TlAcTe2 (thallium actinium telluride) (space group Fm-3m, #225), (110) face | r²SCAN+rVV10 | surface formation energy 0.52 J/m²
Lu2Cu5Zn2S8 (lutetium copper zinc sulfide) (space group Pm, #6), element: Cu, temperature: 600, vacancies: 0 | PET-MAD, by classical dynamics | activation energy for Cu diffusion in the perfect crystal from MD with a universal potential 0.30 eV